Computed values

formula; space group; system; method; remark; result
Al6NP4As; Pm; neutral vacancy on the Al sublattice (VAl) (site 4 of 6), 48-atom supercell, referenced to the pure elements; PBEsol+D3(BJ); doubtful: it includes the strain energy of another functional's geometry; defect formation enthalpy ΔH_f 4.55 eV
ZrIr2; I4_1/amd; Nb incorporated on the Zr sublattice (NbZr), 1 out of 8; PBEsol; -; density of states within about 0.4 eV of the Fermi energy 0.567 states/eV per atom